- VSmP₄ (Pbam, orthorhombic): DFT-PBE (remark: 4f levels left out) calculated lowest unoccupied minus highest occupied band energy on the Brillouin-zone sampling grid (can exceed the band gap, 0 if smaller than 0.1 eV) 0.00 eV
- VTi₂NaF₁₁ (C2/m, monoclinic): PBE+U calculated lowest unoccupied minus highest occupied band energy on the Brillouin-zone sampling grid (can exceed the band gap, 0 if smaller than 0.1 eV) 0.58 eV
- RhCoF₅ (C2/c, monoclinic): PBE+U calculated lowest unoccupied minus highest occupied band energy on the Brillouin-zone sampling grid (can exceed the band gap, 0 if smaller than 0.1 eV) 0.84 eV
- AlGaCo₄O₇ (P6₃/mmc, hexagonal): PBE+U calculated lowest unoccupied minus highest occupied band energy on the Brillouin-zone sampling grid (can exceed the band gap, 0 if smaller than 0.1 eV) 1.06 eV
- Mn₃Cs₂GeP₄ (C222, orthorhombic): DFT-PBE calculated lowest unoccupied minus highest occupied band energy on the Brillouin-zone sampling grid (can exceed the band gap, 0 if smaller than 0.1 eV) 0.00 eV
- Ni₂DyGe (Pnma, orthorhombic): DFT-PBE (remark: 4f levels left out) calculated lowest unoccupied minus highest occupied band energy on the Brillouin-zone sampling grid (can exceed the band gap, 0 if smaller than 0.1 eV) 0.00 eV
- Ni₂V₂O₃F₉ (C2, monoclinic): DFT (r2SCAN) calculated lowest unoccupied minus highest occupied band energy on the Brillouin-zone sampling grid (can exceed the band gap, 0 if smaller than 0.1 eV) 0.40 eV
- Mn₂Ti₇Ag₂O₁₉ (C2/m, monoclinic): DFT (r2SCAN) calculated lowest unoccupied minus highest occupied band energy on the Brillouin-zone sampling grid (can exceed the band gap, 0 if smaller than 0.1 eV) 0.00 eV
- CoVO3F2 (Cmcm): DFT (r2SCAN) calculated lowest unoccupied minus highest occupied band energy on the Brillouin-zone sampling grid (can exceed the band gap, 0 if smaller than 0.1 eV) 0.85 eV
- Ho2V2O7 (Fd-3m): PBE+U (remark: 4f levels left out) calculated lowest unoccupied minus highest occupied band energy on the Brillouin-zone sampling grid (can exceed the band gap, 0 if smaller than 0.1 eV) 1.12 eV
- CoTmSi (Pnma, orthorhombic): DFT-PBE (remark: 4f levels left out) calculated lowest unoccupied minus highest occupied band energy on the Brillouin-zone sampling grid (can exceed the band gap, 0 if smaller than 0.1 eV) 0.00 eV
- Na3AgMnO3 (Cc): DFT (r2SCAN) calculated lowest unoccupied minus highest occupied band energy on the Brillouin-zone sampling grid (can exceed the band gap, 0 if smaller than 0.1 eV) 0.37 eV
- Ni5AgF12 (Cmmm): DFT (r2SCAN) calculated lowest unoccupied minus highest occupied band energy on the Brillouin-zone sampling grid (can exceed the band gap, 0 if smaller than 0.1 eV) 0.00 eV
- LaCo3Ga2 (P6/mmm): DFT-PBE calculated lowest unoccupied minus highest occupied band energy on the Brillouin-zone sampling grid (can exceed the band gap, 0 if smaller than 0.1 eV) 0.00 eV
- PbCoKO₄ (Pnma, orthorhombic): DFT (r2SCAN) calculated lowest unoccupied minus highest occupied band energy on the Brillouin-zone sampling grid (can exceed the band gap, 0 if smaller than 0.1 eV) 0.55 eV
- InFeBaF₇ (C2/c, monoclinic): DFT (r2SCAN) calculated lowest unoccupied minus highest occupied band energy on the Brillouin-zone sampling grid (can exceed the band gap, 0 if smaller than 0.1 eV) 0.84 eV
- VLiOF₃ (P2₁, monoclinic): PBE+U calculated lowest unoccupied minus highest occupied band energy on the Brillouin-zone sampling grid (can exceed the band gap, 0 if smaller than 0.1 eV) 1.51 eV
- NiCoMnF₆ (P4₂nm, tetragonal): DFT (r2SCAN) calculated lowest unoccupied minus highest occupied band energy on the Brillouin-zone sampling grid (can exceed the band gap, 0 if smaller than 0.1 eV) 1.79 eV
- NaMnF4 (P21/c): DFT (r2SCAN) calculated lowest unoccupied minus highest occupied band energy on the Brillouin-zone sampling grid (can exceed the band gap, 0 if smaller than 0.1 eV) 1.46 eV
- Mn₂ScSr₄O₉ (Fmm2, orthorhombic): PBE+U calculated lowest unoccupied minus highest occupied band energy on the Brillouin-zone sampling grid (can exceed the band gap, 0 if smaller than 0.1 eV) 0.00 eV
- V₄Mn₃CdO₁₂ (C2/m, monoclinic): PBE+U calculated lowest unoccupied minus highest occupied band energy on the Brillouin-zone sampling grid (can exceed the band gap, 0 if smaller than 0.1 eV) 0.65 eV
- Co₃Ba₂O₅ (Immm, orthorhombic): PBE+U calculated lowest unoccupied minus highest occupied band energy on the Brillouin-zone sampling grid (can exceed the band gap, 0 if smaller than 0.1 eV) 1.61 eV
- ZnCr₅As₃ (P-3c1, trigonal): DFT-PBE calculated lowest unoccupied minus highest occupied band energy on the Brillouin-zone sampling grid (can exceed the band gap, 0 if smaller than 0.1 eV) 0.00 eV
- FeKAsO₄ (P2₁2₁2₁, orthorhombic): DFT (r2SCAN) calculated lowest unoccupied minus highest occupied band energy on the Brillouin-zone sampling grid (can exceed the band gap, 0 if smaller than 0.1 eV) 0.78 eV
- NiAu₂F₅ (Cmcm, orthorhombic): PBE+U calculated lowest unoccupied minus highest occupied band energy on the Brillouin-zone sampling grid (can exceed the band gap, 0 if smaller than 0.1 eV) 0.00 eV
- CrCoBa₃O₆ (R-3c, rhombohedral): DFT (r2SCAN) calculated lowest unoccupied minus highest occupied band energy on the Brillouin-zone sampling grid (can exceed the band gap, 0 if smaller than 0.1 eV) 1.86 eV
- RhNiRbF₆ (Imma, orthorhombic): PBE+U calculated lowest unoccupied minus highest occupied band energy on the Brillouin-zone sampling grid (can exceed the band gap, 0 if smaller than 0.1 eV) 1.21 eV
- Co₅FeO₈ (R-3m, rhombohedral): PBE+U calculated lowest unoccupied minus highest occupied band energy on the Brillouin-zone sampling grid (can exceed the band gap, 0 if smaller than 0.1 eV) 1.67 eV
- NiMn₃Ag₄O₈ (C2/m, monoclinic): PBE+U calculated lowest unoccupied minus highest occupied band energy on the Brillouin-zone sampling grid (can exceed the band gap, 0 if smaller than 0.1 eV) 0.00 eV
- FeAgSi₂O₆ (C2/c, monoclinic): DFT (r2SCAN) calculated lowest unoccupied minus highest occupied band energy on the Brillouin-zone sampling grid (can exceed the band gap, 0 if smaller than 0.1 eV) 1.49 eV
- CdCoVO4 (Pmmn): PBE+U calculated lowest unoccupied minus highest occupied band energy on the Brillouin-zone sampling grid (can exceed the band gap, 0 if smaller than 0.1 eV) 1.09 eV
- MnCr₃Co₂C₄ (Cmcm, orthorhombic): DFT-PBE calculated lowest unoccupied minus highest occupied band energy on the Brillouin-zone sampling grid (can exceed the band gap, 0 if smaller than 0.1 eV) 0.00 eV